{"compound": "monoclinic Mn5PdPt4", "space_group": "C2/m", "method": "r2SCAN", "largest atomic magnetic moment [Bohr magnetons]": 4.06, "saturation magnetization [T]": 0.00, "abs(P(E_F)) [%]": 0.00, "energy of the lowest non-ferromagnetic order relative to the ferromagnetic state [meV per magnetic atom]": -177}